Crystal  Space group  Case  Method  Remark  CBM effective mass [m0]  measured
In$_2$SeS  -  two-dimensional crystal, +4% in-plane uniaxial strain perpendicular to the shortest lattice vector  PBEsol  -  0.20  -
rhombohedral YSc$_3$InN$_5$  R3m, rhombohedral  -  PBEsol  -  0.34  -
LaAgTa2O7  I-4m2  -3% uniaxial strain along [110]  optB88-vdW  -  0.51  -
trigonal GeBi$_2$Sb$_2$Te$_7$  P$\bar{3}$m1, trigonal  -  GLLB-SC  -  0.13  -
tetragonal SnSi$_3$Se$_8$  P$\bar{4}$, tetragonal  -  LDA  -  0.29  -
rhombohedral Y$_2$ScInN$_4$  R3m, rhombohedral  -4.5% (0001) biaxial strain, out-of-plane dimension fixed  vdW-DF-C09  -  0.32  -
8H-ZnS  -  -  PBEsol  -  0.17  ZnS (hexagonal (C6v)): electron mass 0.28 m_e (single crystal)
Sc3Ga2AlN6  Cm  at 8 GPa  r2SCAN  -  0.73  -
Ge2ZrTiO6  Pmm2  -  PBEsol  -  0.44  -
rhombohedral Y$_2$InGaN$_4$  R3m, rhombohedral  -  PBEsol  -  0.32  -
tetragonal GeSiC$_2$  P$\bar{4}$m2, tetragonal  -0.75% isotropic strain within the (001) plane  GFN1-xTB (tight binding)  -  0.38  -
orthorhombic Pb$_3$ZrHf$_2$O$_9$  Cmmm, orthorhombic  -  PBEsol  doubtful  0.27  -
Mg2Sc2AlGaO8  Pm  -  LDA  -  0.46  -
monoclinic BaCaHf$_2$O$_6$  Pm, monoclinic  -  LDA  -  0.54  -
monoclinic GeSi$_2$N$_4$  P2$_1$/m, monoclinic  -  GFN1-xTB (tight binding)  -  0.98  -
cubic ScGe$_2$TaO$_6$  Fm$\bar{3}$m, cubic  3 GPa  PBEsol  -  0.27  -
monoclinic AgBiO$_2$  C2/m, monoclinic  -  PBEsol  -  0.36  -
monoclinic Mg$_5$ZnS$_5$Se  P2, monoclinic  -  PBEsol  doubtful  0.23  -
YAlN2  P3m1  -  LDA  -  0.26  -
ZnTiO3  C2/m  -  PBE  doubtful  2.71  -
rhombohedral Pb$_2$HfZrO$_6$  R3m, rhombohedral  -  PBE  -  0.36  -
tetragonal Cd$_2$PbSe$_3$  I$\bar{4}$m2, tetragonal  -  MS2  -  0.27  -
rhombohedral BiAlO$_3$  R3c, rhombohedral  -  vdW-DF2  -  0.42  -
quartz-type AlAsO$_4$  -  -  r2SCAN  -  0.50  -